DFT results

With DFT (r2SCAN), we obtain for As on Ga's site next to C on As's site in zinc-blende GaAs (F-43m) (charge -1) a Bader partial charge q on one arsenic atom lying 1.0 Å from the defect center of 0.45 e, a Bader partial charge q on one gallium atom lying 2.5 Å from the defect center of 0.81 e, an average net Bader charge of 2 gallium atoms at a distance of 2.6 Å from the defect centre of 0.81 e, a Bader partial charge q on one arsenic atom lying 3.2 Å from the defect center of -0.55 e, an average net Bader charge of 2 arsenic atoms at a distance of 3.4 Å from the defect centre of -0.57 e and an average net Bader charge of 5 arsenic atoms at a distance of 4.0 Å from the defect centre of -0.68 e.